HSE06 gives a complex of a vacant Ga site and Si substituting for Ga (Va_Ga–Si_Ga) in zinc-blende GaAs (F-43m) (most stable configuration of each charge state) (remark: the spin is unsure; it may have changed its form) a defect level (0/-1) above Ev with -2% biaxial strain in the (001) plane, in the energetically preferred orientation of 0.212 eV.